DFT results

Within r2SCAN meta-GGA, antiperovskite La3InO (Pm-3m) (spin-orbit: if heavy) is found to have an ω_log (r2SCAN, with any SOC correction) of 13.1 meV and a r2SCAN λ⟨ω²⟩ with spin-orbit correction where applied of 102 meV².
tetragonal MoZn3 (I4/mmm, tetragonal) (spin-orbit: if heavy) was studied in r2SCAN meta-GGA, where its ω_log (r2SCAN, with any SOC correction) equals 12.4 meV, its clean-limit London penetration depth (r2SCAN, with any spin-orbit correction) equals 62 nm, its ξ0 (clean limit, r2SCAN + any SOC correction) equals 926 nm and its electron–phonon coupling constant times mean square phonon energy equals 101 meV².
Within r2SCAN meta-GGA, cubic Sc2RhAl (Fm-3m, cubic) (spin-orbit: if heavy) is found to have an ω_log (r2SCAN, with any SOC correction) of 13.0 meV, a clean-limit London penetration depth (r2SCAN, with any spin-orbit correction) of 55 nm, a ξ0 (clean limit, r2SCAN + any SOC correction) of 4679 nm and a r2SCAN λ⟨ω²⟩ with spin-orbit correction where applied of 121 meV².
tetragonal Ti5ON4 (I4/m, tetragonal) (spin-orbit: if heavy) was studied in r2SCAN meta-GGA, where its ω_log (r2SCAN, with any SOC correction) equals 30.9 meV, its clean-limit London penetration depth (r2SCAN, with any spin-orbit correction) equals 45 nm, its ξ0 (clean limit, r2SCAN + any SOC correction) equals 43 nm, its spread of the SC gap Δ(k) over the FS (r2SCAN, incl. any SOC correction) equals 67 % and its r2SCAN λ⟨ω²⟩ with spin-orbit correction where applied equals 1043 meV².
Within r2SCAN meta-GGA, tetragonal CaNi5Si2 (I4/mmm, tetragonal) (spin-orbit: if heavy) is found to have an ω_log (r2SCAN, with any SOC correction) of 18.2 meV, a r2SCAN λ⟨ω²⟩ with spin-orbit correction where applied of 85 meV² and a depairing current density Jd of the defect-free crystal of 0.00 MA/cm².
Within r2SCAN meta-GGA, orthorhombic Li3YIn4 (Fmm2, orthorhombic) (spin-orbit: if heavy) is found to have an ω_log (r2SCAN, with any SOC correction) of 8.1 meV, a clean-limit London penetration depth (r2SCAN, with any spin-orbit correction) of 75 nm, a ξ0 (clean limit, r2SCAN + any SOC correction) of 269 nm, a spread of the SC gap Δ(k) over the FS (r2SCAN, incl. any SOC correction) of 56 % and a r2SCAN λ⟨ω²⟩ with spin-orbit correction where applied of 93 meV².
Li3ZnAl2 (I41/amd) (spin-orbit: if heavy) was studied in r2SCAN meta-GGA, where its ω_log (r2SCAN, with any SOC correction) equals 24.8 meV and its r2SCAN λ⟨ω²⟩ with spin-orbit correction where applied equals 246 meV².
NiRu3Al4 (Im-3m) (spin-orbit: if heavy) was studied in r2SCAN meta-GGA, where its ω_log (r2SCAN, with any SOC correction) equals 22.7 meV and its electron–phonon coupling constant times mean square phonon energy equals 107 meV².